Formula	Space group	Method	Calculated Eg^dir [eV]
GeSiO4	Cmmm	PBE	2.427